{"formula": "a-Si3N4 with 4.3 NH2/nm² and 4.3 NH/nm²", "case": "reaction N-H* + WCl5 → N-WCl4* + HCl at a full inhibitor layer of acetylacetone (enol) (bound by Hacac + NH2* → C5H7O2* + NH3; 3.4 per nm²), 1.16 nm² cell, gas at 10 Pa", "xc": "transition-state theory on optB88-vdW//r2SCAN+rVV10", "remark": "not checked against measurements; a structure isn't fully relaxed; from a constrained structure, not a true saddle; its edge-sharing tetrahedra may be unusually reactive; one patch of a glass that a learned potential made; other bonds change too; the final products' energy is unknown; the slab has a lower form; with estimated vibrations", "base-10 logarithm of the per-site net rate in s⁻¹ at 250 °C, assuming no competing reactions": -30.2, "base-10 logarithm of the per-site net rate in s⁻¹ at 400 °C, assuming no competing reactions": -22.4, "base-10 logarithm of the per-site net rate in s⁻¹ at 550 °C, assuming no competing reactions": -18.6}
{"formula": "amorphous SiO2 with 4.1 OH/nm²", "case": "reaction O-[C3H9Si]* + Ta(NMe2)5 → O-Ta(NMe2)4* + [C3H9Si]NMe2 (Ta(NMe2)5 = pentakis(dimethylamido)tantalum) at a full inhibitor layer of (dimethylamino)trimethylsilane (bound by SiMe3(NMe2) + H* → SiC3H9* + C2H7N; 2.8 per nm²), 1.45 nm² cell, gas at 10 Pa", "xc": "transition-state theory on optB88-vdW//r2SCAN+rVV10", "remark": "not checked against measurements; from a constrained structure, not a true saddle; one patch of a glass that a learned potential made; the final products' energy is unknown; the slab has a lower form; with estimated vibrations", "base-10 logarithm of the per-site net rate in s⁻¹ at 150 °C, assuming no competing reactions": -34.8, "base-10 logarithm of the per-site net rate in s⁻¹ at 250 °C, assuming no competing reactions": -28.8, "base-10 logarithm of the per-site net rate in s⁻¹ at 350 °C, assuming no competing reactions": -24.6}
{"formula": "amorphous Al2O3 with 7.2 OH/nm²", "case": "reaction O-H* + MoCl5 → O-MoCl4* + HCl at a full inhibitor layer of acetylacetone (enol) (bound by Hacac + OH* → C5H7O2* + H2O; 3.6 per nm²), less one molecule per cell,, 1.11 nm² cell, gas at 10 Pa", "xc": "transition-state theory on optB88-vdW//r2SCAN+rVV10", "remark": "not checked against measurements; a product has no bond to the surface, and might desorb; a surface atom is drawn up, over an unknown barrier; from a constrained structure, not a true saddle; one patch of a glass that a learned potential made; the slab has a lower form; the top may be a constrained point on the way into the layer; with estimated vibrations", "base-10 logarithm of the per-site net rate in s⁻¹ at 250 °C, assuming no competing reactions": 1.0, "base-10 logarithm of the per-site net rate in s⁻¹ at 400 °C, assuming no competing reactions": 0.2, "base-10 logarithm of the per-site net rate in s⁻¹ at 550 °C, assuming no competing reactions": -0.2}
{"formula": "bare W(110)", "case": "reaction MoCl5 → MoCl4* + Cl* at a full inhibitor layer of 1,3-dimethylimidazol-2-ylidene (bound by IMe → C5H7N2* + ½ H2; 3.4 per nm²), less one molecule per cell,, 1.48 nm² cell, gas at 10 Pa", "xc": "transition-state theory on r2SCAN+rVV10", "remark": "not checked against measurements; an unconfirmed saddle; with estimated vibrations", "base-10 logarithm of the per-site net rate in s⁻¹ at 250 °C, assuming no competing reactions": 4.1, "base-10 logarithm of the per-site net rate in s⁻¹ at 400 °C, assuming no competing reactions": 4.1, "base-10 logarithm of the per-site net rate in s⁻¹ at 550 °C, assuming no competing reactions": 4.0}